Calculations on Bi substituting for Si in beta-tin Si (I41/amd) (1 in 32) with DFT (PBEsol) yield a length of lattice vector a of 4.784 Å, a unit-cell parameter c of 2.745 Å, a mean dopant–neighbour distance over the 6 closest atoms of 2.863 Å and a relative change in volume per atom of 4.457 %.
With PBE+D3(BJ), we obtain for Bi$_3$SbTe$_6$ (P1) a length of lattice vector a of 4.354 Å, a b-axis lattice constant of 7.549 Å and a unit-cell parameter c of 10.43 Å.
With DFT (PBE), we obtain for 3C-carborundum a length of lattice vector a of 4.389 Å, a ρ of 3.151 g/cm^3, a nearest-neighbor distance averaged over all atoms of 1.900 Å and an average distance between Si and its 4 nearest neighbours of 1.900 Å. As measured, it has a = 4.36 Å (3C, 298 K) and a density of 3.2 g/cm³ (β, powder).
With DFT (PBEsol), we obtain for TiPdSi$_2$ (Pmn2$_1$) a length of lattice vector a of 3.910 Å, a b-axis lattice constant of 5.724 Å and a unit-cell parameter c of 5.043 Å.
Calculations on Fe$_3$Ni$_2$ (C2/m) with DFT (PBE) yield a length of lattice vector a of 8.314 Å, a b-axis lattice constant of 2.505 Å, a unit-cell parameter c of 6.216 Å, a ρ of 8.265 g/cm^3, a nearest-neighbor distance averaged over all atoms of 2.484 Å and a β (conventional cell) of 117.8 °.
Calculations on Bi$_{Te}$ in trigonal tellurium (1-in-27 replacement) with PBE+D3(BJ) yield a length of lattice vector a of 4.393 Å, a unit-cell parameter c of 5.771 Å, a mean dopant–neighbour distance over the 2 closest atoms of 2.987 Å and a relative change in volume per atom of -0.337 %.
Calculations on O substituting for N (next to 4 Al) in GaAlN2 (P-4m2) (12.5% O) with DFT (PBEsol) yield a length of lattice vector a of 3.153 Å, a unit-cell parameter c of 8.888 Å, a mean dopant–neighbour distance over the 4 closest atoms of 1.955 Å and a relative change in volume per atom of 1.154 %.
Calculations on ScVNO (R3m) with DFT (PBEsol) (remark: doubtful) yield a length of lattice vector a of 3.008 Å, a unit-cell parameter c of 14.85 Å, a ρ of 5.387 g/cm^3, a nearest-neighbor distance averaged over all atoms of 2.091 Å and a shortest nearest-neighbor distance of 2.023 Å.
Calculations on L10 NiCu with DFT (PBEsol) yield a length of lattice vector a of 2.465 Å and a unit-cell parameter c of 3.545 Å.
Calculations on In$_{Mg}$ (site 1 of 2) in Mg$_2$SnSiN$_4$ (I$\bar{4}$) (25% In-doped, under +3% (001) epitaxial strain) with DFT (PBEsol) yield a length of lattice vector a of 4.852 Å, a unit-cell parameter c of 8.753 Å, a mean dopant–neighbour distance over the 4 closest atoms of 2.257 Å and a relative change in volume per atom of 4.179 %.
With DFT (PBEsol), we obtain for RuCuAl (Fmmm) a length of lattice vector a of 4.635 Å, a b-axis lattice constant of 7.646 Å and a unit-cell parameter c of 8.954 Å.
Calculations on P$_{Se}$ in 2H-tungsten(IV) selenide (1-in-16 replacement) with PBE+D3(BJ) yield a length of lattice vector a of 3.281 Å, a unit-cell parameter c of 12.58 Å, a mean dopant–neighbour distance over the 3 closest atoms of 2.412 Å and a relative change in volume per atom of -1.297 %.